At the r²SCAN level, the scandium nickel silicide ScNiSi in Pnma shows a reflectance (450 nm) of 43 %, a reflectance (550 nm) of 45 %, a reflectance (633 nm) of 51 % and a reflectance (650 nm) of 51 %.

At the r²SCAN level, the Ca-Mg-In compound Ca$_{4}$MgIn in C2/m shows a reflectance (450 nm) of 48 %, a reflectance (550 nm) of 60 %, a reflectance (633 nm) of 73 % and a reflectance (650 nm) of 76 %.

At the r²SCAN level, the platinum silicide Pt$_{2}$Si$_{3}$ in Pnma shows a reflectance (450 nm) of 42 %, a reflectance (550 nm) of 50 %, a reflectance (633 nm) of 50 % and a reflectance (650 nm) of 49 %.

According to r²SCAN, the Ta-Mo compound Ta$_{2}$Mo in P4/mmm has a reflectance (450 nm) of 50 %, a reflectance (550 nm) of 50 %, a reflectance (633 nm) of 56 % and a reflectance (650 nm) of 56 %.

At the r²SCAN level, B6 Sc2 Zn1 in Pbam, no. 55 shows a reflectance (450 nm) of 42 %, a reflectance (550 nm) of 42 %, a reflectance (633 nm) of 43 % and a reflectance (650 nm) of 44 %.

At the r²SCAN level, ZrRh3Ga2 in P-3m1 shows a reflectance (450 nm) of 42 %, a reflectance (550 nm) of 45 %, a reflectance (633 nm) of 47 % and a reflectance (650 nm) of 47 %.

According to r²SCAN, the Sc-Ru-Ga compound Sc$_{5}$Ru$_{4}$Ga in P4/mmm has a reflectance (450 nm) of 41 %, a reflectance (550 nm) of 45 %, a reflectance (633 nm) of 41 % and a reflectance (650 nm) of 40 %.

At the r²SCAN level, the calcium iron germanide CaFe$_{6}$Ge$_{6}$ in P6/mmm shows a reflectance (450 nm) of 47 %, a reflectance (550 nm) of 51 %, a reflectance (633 nm) of 51 % and a reflectance (650 nm) of 51 %.

At the r²SCAN level, the strontium rhodium iridium germanide SrRhIrGe$_{2}$ in P4/nmm shows a reflectance (450 nm) of 52 %, a reflectance (550 nm) of 52 %, a reflectance (633 nm) of 61 % and a reflectance (650 nm) of 62 %.

According to r²SCAN, the Mg-Pd-Zn compound Mg$_{4}$PdZn in I422 has a reflectance (450 nm) of 77 %, a reflectance (550 nm) of 82 %, a reflectance (633 nm) of 83 % and a reflectance (650 nm) of 83 %.

According to r²SCAN, the Fe-Ni-Cu compound FeNi$_{4}$Cu in Pmmm has a reflectance (450 nm) of 63 %, a reflectance (550 nm) of 66 %, a reflectance (633 nm) of 66 % and a reflectance (650 nm) of 66 %.

According to r²SCAN, the Ca-Mg-Pd compound CaMg$_{2}$Pd$_{3}$ in P4/mmm has a reflectance (450 nm) of 55 %, a reflectance (550 nm) of 63 %, a reflectance (633 nm) of 67 % and a reflectance (650 nm) of 68 %.

At the r²SCAN level, the Fe-Co-Al compound Fe$_{4}$CoAl in P4/mmm shows a reflectance (450 nm) of 51 %, a reflectance (550 nm) of 52 %, a reflectance (633 nm) of 55 % and a reflectance (650 nm) of 56 %.

According to r²SCAN, the calcium yttrium silicide CaY$_{2}$Si$_{2}$ in P4/mbm has a reflectance (450 nm) of 45 %, a reflectance (550 nm) of 45 %, a reflectance (633 nm) of 47 % and a reflectance (650 nm) of 47 %.

According to r²SCAN, the strontium palladium indium silicide Sr$_{2}$Pd$_{6}$InSi in C2/m has a reflectance (450 nm) of 54 %, a reflectance (550 nm) of 51 %, a reflectance (633 nm) of 49 % and a reflectance (650 nm) of 49 %.

According to r²SCAN, the La-Pd-Au compound LaPd$_{6}$Au in P4/mmm has a reflectance (450 nm) of 55 %, a reflectance (550 nm) of 47 %, a reflectance (633 nm) of 48 % and a reflectance (650 nm) of 49 %.

According to r²SCAN, CaPd7 in Fm-3m has a reflectance (450 nm) of 54 %, a reflectance (550 nm) of 60 %, a reflectance (633 nm) of 63 % and a reflectance (650 nm) of 63 %.

According to r²SCAN, the ytterbium tantalum hydride YbTaH$_{7}$ in P2$_{1}$/m has a reflectance (450 nm) of 18 %, a reflectance (550 nm) of 20 %, a reflectance (633 nm) of 21 % and a reflectance (650 nm) of 20 %.

At the r²SCAN level, the Ti-Mn-Fe-Sn compound TiMnFeSn in F$\bar{4}$3m shows a reflectance (450 nm) of 46 %, a reflectance (550 nm) of 51 %, a reflectance (633 nm) of 56 % and a reflectance (650 nm) of 56 %.

At the r²SCAN level, L12 Ni$_{3}$Pt in Pm$\bar{3}$m shows a reflectance (450 nm) of 68 %, a reflectance (550 nm) of 70 %, a reflectance (633 nm) of 70 % and a reflectance (650 nm) of 70 %.

At the r²SCAN level, the Mg-In-Sn compound Mg$_{15}$In$_{4}$Sn in P4/mmm shows a reflectance (450 nm) of 80 %, a reflectance (550 nm) of 79 %, a reflectance (633 nm) of 80 % and a reflectance (650 nm) of 80 %.

At the r²SCAN level, the Rh-Pd-Cu compound RhPd$_{3}$Cu$_{12}$ in P4/mmm shows a reflectance (450 nm) of 55 %, a reflectance (550 nm) of 61 %, a reflectance (633 nm) of 64 % and a reflectance (650 nm) of 65 %.

According to r²SCAN, the Hf-Zn-Ga compound Hf$_{2}$ZnGa in P4/mmm has a reflectance (450 nm) of 48 %, a reflectance (550 nm) of 50 %, a reflectance (633 nm) of 51 % and a reflectance (650 nm) of 51 %.

According to r²SCAN, Zn7Ga in Fm-3m has a reflectance (450 nm) of 72 %, a reflectance (550 nm) of 89 %, a reflectance (633 nm) of 95 % and a reflectance (650 nm) of 96 %.